First-principles data

formula; space group; case; method; remark; result
ordered Cd₀.₄Zn₀.₆S; R3m; -; revTPSS; -; theoretical direct gap Eg,dir 1.613 eV
CdMnBi2; P4/nmm; -; PET-OMat-S (machine-learned potential); not the ground state; E_form 0.25 eV/atom
Sr₂TlAsI₂; P6̄m2; -; DFT-r2SCAN; -; V/N 38.3 Å3/atom
CrSe₂ (chromium diselenide); Pa3̄; -; DFT (LDA); -; "mean density of states in a window of roughly ±0.4 eV centred on EF 0.419 states/eV per atom; spin polarization around the Fermi energy -31.41 %; maximum site-projected spin moment 2.256 μB"
Ba₂Hf₂O₅S; Pmmm; P = 9 GPa; DFT-PBE; -; "maximum first-shell O–neighbour separation r_max 2.322 Å; relative volume variation -5.960 %"
Sr3HfTi2O9; P4/mmm; +1.2% uniaxial strain along [001]; DFT-r2SCAN; -; average transverse strain -0.248 %
CsBaMnO₃; Cmce; -; PBE+U; -; magnetic moment 0.67 μB per atom
alpha-zirconium nitride iodide; -; -; PBE0@PBE; -; theoretical direct gap Eg,dir 3.119 eV
SnGeC2; Cm; -; TASK; -; me* 0.18 m0
Sb2Fe2Ga2O9; Pbam; -; PBE+U; -; V/N 13.7 Å3/atom
ordered Sn₀.₅Si₀.₅O₂; F4̄3m; -; SevenNet-0 (machine-learned potential); -; V/N 22.8 Å3/atom
ZnGeN₂ (zinc germanium dinitride); P6̄m2; -; PBEsol+D3(BJ); -; mean density of states in a window of roughly ±0.2 eV centred on EF 0.372 states/eV per atom